First-principles data

compound; case; theory; remark; result
clean Si(001)-2×1 with rebonded SB steps; reaction SiH4(g) → SiH3* + H* (dissociative adsorption) at the two atoms of the upper terrace's last dimer (bare Si and bare Si), 4.73 nm² cell; transition-state theory on HSE06-D3(BJ)//r2SCAN+rVV10; "r2SCAN+rVV10 missed its lab check on barriers; the steps were kept buckled, though a level form with spins is lower in some methods"; "log10 of the rate constant of crossing the barrier in s⁻¹ (from the adsorbed state, 800 °C) 9.9; log10 of the rate constant of crossing the barrier in s⁻¹ (from the adsorbed state, 1000 °C) 10.2"
otherwise H-covered GaN(0001)-2×2 with N adatoms; reaction C2H5* + H* → C2H6(g) (recombinative desorption) at an adatom and the nearest rest atom (N-C2H5 and Ga-H), 1.05 nm² cell; transition-state theory on HSE06-D3(BJ)//r2SCAN+rVV10; "r2SCAN+rVV10 missed its lab check on barriers; the reference surface relaxed to a lower form"; "log10 of the rate constant of crossing the barrier in s⁻¹ (700 °C) -4.4; log10 of the rate constant of crossing the barrier in s⁻¹ (900 °C) -0.8; log10 of the rate constant of crossing the barrier in s⁻¹ (1100 °C) 1.7"
α-cristobalite SiO₂(101) with 4.9 ≡Si-OH per nm² (one OH per surface Si bearing it); "etch step (*CH2)(*O)2SiF + HF(g) + H2O(g) → (*O)2SiF2 + *CH3 + H2O(g) (HF breaking the Si-C back bond, with H2O as the proton's relay; CH2 in place of one of the site's O neighbours), 1.63 nm² cell"; transition-state theory on ωB97M-V//r2SCAN+rVV10; r2SCAN+rVV10 missed its lab check on barriers; "log10 of the rate constant of crossing the barrier in s⁻¹ (from the adsorbed state, 25 °C) -26.4; log10 of the rate constant of crossing the barrier in s⁻¹ (from the adsorbed state, 250 °C) -10.1; log10 of the rate constant of crossing the barrier in s⁻¹ (from the adsorbed state, 600 °C) -1.4"
hydroxylated β-Ga₂O₃ substrate, (010) face, OH site density 5.8 nm^-2 (terminal) and 5.8 nm^-2 (bridging); reaction O-H* + TiCl4 → O-TiCl3* + HCl (first ligand exchange), 1.37 nm² cell; transition-state theory on ωB97M-V//r2SCAN+rVV10; "r2SCAN+rVV10 missed its lab check on barriers; other bonds change too; the products lie above the transition state"; "log10 of the rate constant of crossing the barrier in s⁻¹ (from an intermediate, 100 °C) 3.7; log10 of the rate constant of crossing the barrier in s⁻¹ (from an intermediate, 200 °C) 5.5; log10 of the rate constant of crossing the barrier in s⁻¹ (from an intermediate, 300 °C) 6.8; log10 of the rate constant of crossing the barrier in s⁻¹ (from an intermediate, 400 °C) 7.6"
β-Si₃N₄(0001) surface with 6.0 NH₂/nm² and 6.0 NH/nm²; reaction N-H* + SiMe3(NMe2) → N-SiMe2(NMe2)* + CH4 (first ligand exchange), 1.50 nm² cell; transition-state theory on rev-vdW-DF2//r2SCAN+rVV10; r2SCAN+rVV10 missed its lab check on barriers; "log10 of the rate constant of crossing the barrier in s⁻¹ (from the adsorbed state, 100 °C) -21.5; log10 of the rate constant of crossing the barrier in s⁻¹ (from the adsorbed state, 200 °C) -14.7; log10 of the rate constant of crossing the barrier in s⁻¹ (from the adsorbed state, 300 °C) -10.3; log10 of the rate constant of crossing the barrier in s⁻¹ (from the adsorbed state, 400 °C) -7.2"
hydroxylated α-Al2O3(0001), with 15.3 bridging OH per nm²; reaction O-H* + Al(OiPr)3 → O-Al(OiPr)2* + iPrOH (first ligand exchange), 1.37 nm² cell; transition-state theory on r2SCAN+rVV10; "this method missed its lab check on barriers; the products lie above the transition state"; "log10 of the rate constant of crossing the barrier in s⁻¹ (from the adsorbed state, 100 °C) 9.3; log10 of the rate constant of crossing the barrier in s⁻¹ (from the adsorbed state, 200 °C) 10.0; log10 of the rate constant of crossing the barrier in s⁻¹ (from the adsorbed state, 300 °C) 10.5; log10 of the rate constant of crossing the barrier in s⁻¹ (from the adsorbed state, 400 °C) 10.9"
otherwise H-saturated Si(001)(2×1); "reaction PH2* + H* → PH* + H2(g) (elimination from an adsorbed fragment; the group's H leaves with the other site's H) at the two atoms of one dimer (Ge-PH2 and Ge-H), 2.36 nm² cell"; transition-state theory on HSE06-D3(BJ)//r2SCAN+rVV10; "not checked against measurements; a spin crossing wasn't calculated"; "log10 of the rate constant of crossing the barrier in s⁻¹ (400 °C) -2.0; log10 of the rate constant of crossing the barrier in s⁻¹ (600 °C) 1.8; log10 of the rate constant of crossing the barrier in s⁻¹ (800 °C) 4.1; log10 of the rate constant of crossing the barrier in s⁻¹ (1000 °C) 5.7"
clean Rh(111); "reaction F* + BF2* → BF3 (ligand's removal by a reducing agent's fragment; following BF3 → BF2* + F*; the grafted B is bonded to two Rh of the surface), 0.99 nm² cell"; transition-state theory on r2SCAN+rVV10; "not checked against measurements; r2SCAN+rVV10's magnetism here may be an artefact"; "log10 of the rate constant of crossing the barrier in s⁻¹ (100 °C) 10.4; log10 of the rate constant of crossing the barrier in s⁻¹ (200 °C) 10.9; log10 of the rate constant of crossing the barrier in s⁻¹ (300 °C) 11.1; log10 of the rate constant of crossing the barrier in s⁻¹ (400 °C) 11.3"
Ge(100)-(2×1):H, one H per surface dimer atom; reaction Ge-H* + TiCl4 → Ge-TiCl3* + HCl (ligand exchange on a hydrogen-ended surface), 1.28 nm² cell; transition-state theory on r2SCAN+rVV10; not checked against measurements; "log10 of the rate constant of crossing the barrier in s⁻¹ (from the adsorbed state, 300 °C) 1.6; log10 of the rate constant of crossing the barrier in s⁻¹ (from the adsorbed state, 400 °C) 3.3"
bare AlN(11-20); reaction Mg (adatom) + Al (top layer) → Mg (top layer) + Al (adatom) (an adatom's exchange into the top layer), 1.07 nm² cell; transition-state theory on ωB97M-V//r2SCAN+rVV10; not checked against measurements; "log10 of the rate constant of crossing the barrier in s⁻¹ (1100 °C) 6.7; log10 of the rate constant of crossing the barrier in s⁻¹ (1350 °C) 7.7; log10 of the rate constant of crossing the barrier in s⁻¹ (1600 °C) 8.4"
Cu(100) with 1.0 Br per nm² on its terrace; etch step *Cu + *Br → CuBr(g) (the Cu is an adatom, and takes Br from the terrace), 1.01 nm² cell; transition-state theory on r2SCAN+rVV10; "not checked against measurements; the products lie above the transition state"; "log10 of the rate constant of crossing the barrier in s⁻¹ (25 °C) 9.3; log10 of the rate constant of crossing the barrier in s⁻¹ (250 °C) 10.6; log10 of the rate constant of crossing the barrier in s⁻¹ (600 °C) 11.2"
4H-polytype SiC, (0001) surface with bilayer steps, remaining dangling bonds terminated by H; "reaction SiH2Cl* + H* → SiH2* + HCl(g) (elimination from an adsorbed fragment; the group's Cl leaves with the other site's H, and its Si atom bonds to that site) at an atom of a step's edge and a top atom bonded to it (C-SiH2Cl and Si-H), 2.62 nm² cell"; transition-state theory on RPBE//r2SCAN+rVV10; not checked against measurements; "log10 of the rate constant of crossing the barrier in s⁻¹ (from the start of the path, 1100 °C) 5.4; log10 of the rate constant of crossing the barrier in s⁻¹ (from the start of the path, 1350 °C) 6.8; log10 of the rate constant of crossing the barrier in s⁻¹ (from the start of the path, 1600 °C) 7.8"